[LAK on r2SCAN geometries] amorphous InGaZnO4 (cooled at 3 K/ps), O atom (neighbours Ga at 1.87 Å (which has 5 O), Zn at 1.91 Å (4 O), In at 2.05 Å (5 O); 2.52 Å from the defect) at interstitial H (charge 0; as H on metal; nearest metals Zn at 1.8 Å, Ga at 2.7 Å, Zn at 2.8 Å, Ga at 3.1 Å and Ga at 3.2 Å) (remark: a learned potential made the glass; this form is never the stable one in HSE06): s contribution to the local spin moment in the PAW sphere = 0.003 electrons, p contribution to the atom's net spin in its projector augmented-wave (PAW) sphere = 0.056 electrons